Calculated properties

crystal  space group  case  theory  remark  result
bare h-La2O3(0001)  -  F atom (bonded to 3 La of the surface; F-surface La 2.51 to 2.62 Å; one of 2 alike) of reacted hexafluorobutadiene (split into 3 × F (on La) and C4F3 (on La and O)), adsorbed at a surface density of 0.83 × 10¹⁴ per cm²  r2SCAN ΔSCF on r2SCAN+rVV10 geometries  its lab check passed, but had no case like this; other products may be lower; a little less sure, as it converged slowly  F 1s BE (vs. E_vac of the adsorbate-free surface, one-point calibration to experiment) 688.14 eV
zb-GaN:Be,Sn with Be on 8.33% and Sn on 8.33% of cation sites  -  fully relaxed, single Ga40Be4Sn4N48 SQS  r2SCAN+rVV10  not checked against measurements  lattice constant a 4.486 angstrom
reaction SiH3Cl* → SiH2Cl* + H* on Si-terminated CoSi2(111) precovered with 2.7 Me-amd per nm²  -  1.49 nm² cell, Me-amd: N,N'-dimethylacetamidinate  harmonic transition-state theory on RPBE//rev-vdW-DF2  the layer rearranges into a lower form than its reference; the layer has a lower arrangement that the search missed; DFT didn't follow the whole path  log10 of the reverse rate coefficient in s⁻¹ per surface site at 300 °C, for unit coverages of the reacting species 2.7
amorphous Si3N4 surface terminated with 4.3 NH2 and 4.3 NH per nm²  -  etch step (*N)2Si(OH)2 + H2O(g) + H2O(g) → (*N)Si(OH)3 + *NH + H2O(g) (H2O breaking the Si-N back bond, with a second H2O as the proton's relay; once the site has reacted with 1 H2O), Si site, starting coordination 2 O (1.63, 1.66 Å) + 2 N (1.75, 1.79 Å), rupture of the 1.75 Å bond, lateral cell area 1.16 nm²  transition-state theory on HSE06-D3(BJ)//r2SCAN+rVV10  r2SCAN+rVV10 missed its lab check on barriers; its edge-sharing tetrahedra may be unusually reactive; one patch of a glass that a learned potential made; one site of one small amorphous model; the surface is metastable, as it has a lower form  log10 k (k in s⁻¹, reaction from the adsorbed state, 25 °C) -21.2; log10 k (k in s⁻¹, reaction from the adsorbed state, 250 °C) -7.2; log10 k (k in s⁻¹, reaction from the adsorbed state, 600 °C) 0.2
Cu in place of one N atom 2.1 Å below the TiN(100) surface  -  -  r2SCAN+rVV10 on rescaled rev-vdW-DF2 geometries  the same calculation in rev-vdW-DF2 missed its lab check on pure metals  ΔE_sub for Cu replacing N, bulk Cu and gas-phase NH3 − 3/2 H2 references 5.77 eV
cubic Y2O3  Ia-3  Cu on Y's site, on the Y site with 6 O neighbours at a mean 2.28 Å, net spin 2 μB at charge 0 and 1 μB at charge -1, in a metastable form at charge -1  HSE  such energies were too low in their lab check  vertical emission energy for radiative capture of an electron by the defect in charge state 0 2.89 eV; vertical optical transition energy for electron ionization at q = -1 5.20 eV
wurtzite OZn  -  Li_Zn-v_O pair, charge 0, spin 1/2, about Cs symmetry, nucleus: O with 4 Zn at 1.93 to 1.99 Å, 4.56 Å from the atom with the most spin  HSE  this charge is never the stable one  ¹⁷O HFC principal value A_ii (lowest in magnitude) -11.5 MHz; intermediate-magnitude principal value of the ¹⁷O hyperfine tensor -11.6 MHz; ¹⁷O principal hyperfine coupling constant (largest in magnitude) -19.9 MHz; core-polarization contribution to the ¹⁷O isotropic hyperfine coupling constant 1.96 MHz
gaseous TaO(NH2)3  -  name: triamidooxotantalum  binary-encounter-Bethe (BEB) theory on G0W0 levels//ωB97X-D3(BJ)  not checked against measurements  total electron impact ionisation cross-section at 70 eV 15.1 Å²; total electron impact ionisation cross-section at 100 eV 14.9 Å²; total electron impact ionisation cross-section at 200 eV 12.1 Å²; total electron impact ionisation cross-section at 500 eV 7.25 Å²; total electron impact ionisation cross-section at 1000 eV 4.43 Å²